Computed values

HSE06+D3 gives selenium trioxide [Cmcm, #63] a longest Se bond length in the first coordination shell of 1.597 Å. optPBE-vdW gives Ta5WCo4 [P4/mmm, #123] (under an applied pressure of 3 GPa) a near-Fermi-level density of states (DOS, window half-width ≈ 0.2 eV) of 1.067 states/eV per atom. HSE06+D3(BJ) gives C20H8S2 [P21/c] (at 1.5 GPa) a calculated E_g^dir of 2.442 eV. r²SCAN+D3(BJ) predicts that GaSb3S3Te3 [Pm, #6] (-0.5% strain applied along the [010] axis) has an elastic strain energy of 0.183 meV per atom and a uniaxial tensile stress (negative in compression) of -0.419 GPa. MACE-MPA-0 (machine-learned potential) predicts that ScMg5 [Cm, #8] (under an applied pressure of 1 GPa) has a V/N of 22.6 A^3/atom. r2SCAN predicts that LaFeSi [P4/nmm, #129] (under biaxial strain of +3% in the (100) plane) has a near-Fermi-level density of states (DOS, window half-width ≈ 0.2 eV) of 0.918 states/eV per atom, an elastic strain energy of 12.36 meV per atom and a mean in-plane normal stress in the tension-positive convention of 3.010 GPa. r2SCAN gives V6C3N [R3, #146] (using the Ta6C3N cell parameters) an avg. NN distance r_NN of 2.144 Å and a mean distance between the vanadium site and the 4 closest atoms of 2.182 Å. PBEsol predicts that InGa3Al3As7 [R3m, #160] has a calculated E_g^dir of 0.355 eV. PBEsol gives Fe2Co2Pd3 [R3m, #160] (remark: without LO-TO splitting) a highest Γ-point phonon frequency of 272 cm⁻¹. PBEsol predicts that Mn2CoPb [F-43m] (on the lattice of Mn2CoGe) has a c12 of 388.1 GPa, a c44 of 162.5 GPa, a maximum local spin moment of 2.513 Bohr magnetons and a Poisson's ratio (Voigt–Reuss–Hill average) of 0.418. vdW-DF3-opt1 gives NbWMoS6 [P3m1, #156] a near-Fermi-level density of states (DOS, window half-width ≈ 0.2 eV) of 0.298 states/eV per atom. r²SCAN+D3(BJ) gives MgCu2F12 [P-4m2] (at 0.5 GPa) a V/N of 12.5 A^3/atom. LDA (VWN) predicts that Ta6Mo [I4/mmm, #139] (under an applied pressure of 1.5 GPa) has a near-Fermi-level density of states (DOS, window half-width ≈ 0.2 eV) of 1.198 states/eV per atom. HSE06 predicts that Sb6TeSe3 [Pm, #6] (under biaxial strain of +3.6% in the (100) plane) has a near-Fermi-level density of states (DOS, window half-width ≈ 0.2 eV) of 0.299 states/eV per atom. MS1 predicts that Ce4CuPt3In2 [Amm2, #38] has a formation enthalpy of -0.85 eV atom⁻¹. r2SCAN gives Ti3W2Rh [I4/mmm, #139] (I4/mmm configuration, 56% heteroatomic pairs) a near-Fermi-level density of states (DOS, window half-width ≈ 0.4 eV) of 0.853 states/eV per atom.